DFT results

HSE run on CaCoP2O7(001) (space group P-1, no. 2), top layer O, then O and CaP, from the bulk band edges finished: electron affinity χ = 3.50 eV
HSE run on Mg2CdS3 (space group Fdd2, no. 43), H interstitial (H(i)) finished: (1+/1-) CTL above the VBM = 2.45 eV, (1+/1-) CTL below the CBM = 1.13 eV